Simulation summary

Calculations on a neutral hafnium antisite on the zinc site in Hf₄ZnInN₂ (space group P6̄m2, hexagonal) (32 atoms/cell) with DFT-LDA yield a near-Fermi-level density of states (DOS, window half-width ≈ 0.4 eV) of 0.458 states/eV per atom.